Calculated properties

When the O interstitial complexed with the H interstitial (O$_{\mathrm{i}}$–H$_{\mathrm{i}}$) in beta-silicon nitride (charge 0, spin 1/2, about C1 symmetry, nucleus: Si with 4 N at 1.71 to 1.75 Å, 2.94 Å from the atom with the most spin) is calculated with DD-PBE0 on HSE06 geometries (remark: this charge is never the stable one; the isotropic part lacks core polarization), the Si-29 contact hyperfine constant is 9.20 MHz and the ²⁹Si anisotropic HFCC A$_{aniso}$ (A∥ = A$_{iso}$ + 2A_aniso) is -0.79 MHz.

We ran RPBE on S substituting for Mo at the metastable form of the coincidence interface of tetragonal MoSi2(110) with O-terminated α-quartz SiO2(0001) (Γ = 1/1.59 atoms/nm², 9:7 interface supercell, twisted by 19°, SiO$_{2}$ lattice strained 4.4% and 4%) (remark: the same calculation in r2SCAN missed its lab check; an idealized interface, with no sites tried inside the SiO2; the partner has distorted; the clean interface may be only metastable; the conductor would break within itself first; the fracture surfaces are metastable; the bare oxygen-rich face may have a lower form) and found that its Rice-Wang change in cleavage work per impurity atom (negative when embrittling), impurity left on the MoSi$_{2}$ side of the cleaved interface is -0.12 eV.

When the reaction Hf(NEtMe)4 → HfC12H32N4(H)* (in which the surface's O-H bond parts, with what it took from the surface in brackets; Hf(NEtMe)4 = tetrakis(ethylmethylamido)hafnium) at a full inhibitor layer of trimethoxy(propyl)silane (bound by Si(nPr)(OMe)3 + H* → SiC5H13O2* + CH4O; 2.5 per nm²) on amorphous HfO2 with 6.7 OH per nm² (1.19 nm² cell) is calculated with rev-vdW-DF2//r2SCAN+rVV10 (remark: not checked against measurements; one patch of a glass that a learned potential made; other bonds change too), the energy change of reaction from isolated reactants to adsorbed products is 0.42 eV.

We ran r2SCAN-D4/SMD//B3LYP-D4 on the aqueous cleavage of the Si-N bond of Si(OH)3-NH2 (a cluster model of silicon nitride) by F⁻ (4 further explicit waters, etchant at 1 mol/L, associative path) (remark: this method missed its lab check; ωB97M-V's Si-N barriers are far below those from measured etch rates) and found that its overall free-energy barrier ΔG‡ (25 °C, largest climb from the reactants or any earlier minimum) is 36.5 kJ mol⁻¹ and its per-bond log10 TST rate (rate in s⁻¹) for 1 M etchant at T = 25 °C is 6.4.

We ran RPBE ΔSCF on r2SCAN+rVV10 geometries on a C atom (in C6H18N3Sn; bonded to 3 H and N; one of 6 alike) of reacted Sn(NMe2)4 (split into C6H18N3Sn (on Ti) and C2H6N (on Ti)) on clean (100) surface of TiN (surface coverage 0.86 nm⁻²) (remark: not checked against measurements; other products may be lower; the hole is probably overscreened in this small cell) and found that its C 1s core-electron binding energy shift (ΔCEBE) relative to C attached to 3 H and one N in gaseous TDMASn, corrected by adding the work function of the surface without adsorbates is -2.13 eV.

When the reaction H(surface) + 1/2 Br2(g) → Br(surface) + 1/2 H2(g) on Si(111), with one H on each top Si atom, after replacing 2.6 H per nm² by Br (1.15 nm² cell) is calculated with rev-vdW-DF2//r2SCAN+rVV10 (remark: r2SCAN+rVV10 missed its lab check on metals), the mean differential reaction energy over the range from zero to this coverage is -1.40 eV.

We ran r2SCAN on r2SCAN+rVV10 geometries on substitutional W_Hf defect at the (010) 180° domain wall of Pca2_1 HfO$_{2}$ (sign-flipped tetragonal distortion, zero polar-layer shift, Pbca-like at the wall, q = +2, defect at x = 0, y = 0, z = 0 of the nonpolar parent cell, areal density 1/(106 Å²) on the wall, wall migration with oxygen passing through the plane of cations) (remark: not checked against measurements) and found that its pristine-wall migration barrier for the same area of wall is 1.609 eV.

We ran optB88-vdW//rev-vdW-DF2 on O$_{2}$ on O-precovered Ir(111) (9.7 O/nm²) (simulation cell of 1.03 nm² in the surface plane) (remark: the same calculation in rev-vdW-DF2 missed its lab check on clean surfaces; the layer rearranges into a higher form than its reference, and a lower one may exist; the search may have missed a lower arrangement of the layer) and found that its surface binding energy of the adsorbate, E$_{b}$ (negative if bound) is -0.48 eV and its ΔE$_{ads}$ relative to the clean surface (positive = weaker adsorption) is 1.13 eV.

When an In atom (bonded to 5 O and 1 H; to 5 O without the defect; 2.02 Å from the defect) at interstitial H (charge -1; as H on metal; nearest metals In at 1.9 Å, In at 2.0 Å, In at 2.8 Å, In at 2.8 Å and In at 3.1 Å) in In$_{2}$O$_{3}$ with an amorphous structure is calculated with HSE06 on r2SCAN geometries (remark: such values missed their lab check, which had only other elements; a learned potential made the glass; usually not the lowest form at this charge; includes a lasting rearrangement of the glass), the QCC C_Q for In-115 is -117 MHz.

We ran LDA on Gd-substituted AlN in the layered hexagonal phase, kept flat, with Gd at 8.33% cation-site occupancy (relaxed lattice parameters and positions (zero stress), one Al$_{44}$Gd$_{4}$N$_{48}$ SQS, no configurational averaging) (remark: not checked against measurements) and found that its energy relative to the wurtzite phase is 191.5 meV per formula unit.

When interstitial H in amorphous InGaZnO$_{4}$ (cooling rate of 270 × 10¹² K/s) (two H–Zn bonds (1.67 Å, 1.71 Å), first O neighbour of H at 2.46 Å, defect in the -1 charge state) is calculated with r2SCAN (remark: a learned potential made the glass; this method's wavenumbers just missed their lab check), the highest harmonic vibrational frequency of H is 1419 cm^-1 and the Bader charge of H is -0.43 e.

We ran scalar-relativistic r2SCAN on an isolated pair of neutral Ar and La atoms (lowest electronic state found, spin-unrestricted) and found that its expectation value of S² at a separation of 0.25 Å is 0.76, its expectation value of S² at a separation of 0.3 Å is 1.76, its expectation value of S² at a separation of 0.35 Å is 1.75, its expectation value of S² at a separation of 0.4 Å is 0.77, its expectation value of S² at a separation of 0.45 Å is 0.75 and its expectation value of S² at a separation of 0.5 Å is 0.76.